With r2SCAN meta-GGA, we obtain for Cu substituting for Zn (site 6 of 8) in Zn8S3Te5 (Pm) (1 in 16) a substitution energy of 1.1 eV.

With HISS, we obtain for Pd2Ge3 (palladium germanide) (Pnma, #62) a density of states within about 0.4 eV of the Fermi level of 0.167 states/eV per atom.

With HSE06 hybrid DFT, we obtain for the (110) surface of rutile MgF2 (P42/mnm) (9.8 Å film) an electron affinity of 2.2 eV.

With GGA-PBEsol, we obtain for the Cr-Ir-Ga compound CrIrGa2 (Fm-3m, #225) a volume of 14 Å³/atom.